DFT results

formula  symmetry  functional  remark  enthalpy of mixing ΔH_mix from the Cmmm end members YSc4GaN6 and InSc4GaN6 [meV atom⁻¹]
YInSc8Ga2N12  C2/m  HSEsol  doubtful: it includes the strain energy of another functional's geometry  -8.881